compound & symmetry & theory & result \\
\hline
Ba2NpO2(PO4)2 & C2/m & DFT-r2SCAN & atomic volume 15.6 Å3/atom \\
Au8AlSn2 & C2/m & DFT-r2SCAN & volume-normalised absorption cross-section of a small spherical particle in water over 400–700 nm 16 μm²/μm³; volume-normalised absorption cross-section of a small spherical particle in water over 700–1350 nm 2.6 μm²/μm³ \\
HgCd2Te2Se & Cmc21 & r²SCAN+rVV10 & EFG tensor eigenvalue Vzz for Cd -2.09 ×10²¹ V/m²; η of the EFG at Cd 0.03; EFG tensor eigenvalue Vzz for Te 8.82 ×10²¹ V/m²; η of the EFG at Te 0.05; EFG tensor eigenvalue Vzz for Se 6.53 ×10²¹ V/m²; η of the EFG at Se 0.49 \\
Cs2CdSn & Cmcm & DFT-r2SCAN & atomic volume 46.8 Å3/atom \\
NbNi6Ge & P-6m2 & DFT-r2SCAN & Bader partial charge averaged over Nb sites 1.23 e; Bader partial charge averaged over Ni sites -0.24 e; Bader partial charge averaged over Ge sites 0.21 e \\
CuNiSe2 & Pc & DFT-r2SCAN & μ_Ni 0.53 μ_B \\
V6FeGa & Pm-3 & DFT-r2SCAN & ε″ (interband, 0.5 eV) 107; ε″ (interband, 0.75 eV) 90; ε″ (interband, 1 eV) 75; ε″ (interband, 1.25 eV) 55; ε″ (interband, 1.5 eV) 45; ε″ (interband, 2 eV) 29 \\
PbCuCoF6 & C2/c & r²SCAN+U shifted to the HSE06 gap & direct optical absorption onset E_onset at 1 μm⁻¹ 3.39 eV; calculated absorption onset relative to the band gap 0.00 eV; direct optical absorption onset E_onset at 10 μm⁻¹ 6.78 eV; α_dir(589 nm) 0.00 per μm; η_max of an ideal 0.5 μm thick solar cell (direct transitions only) 1.3 % \\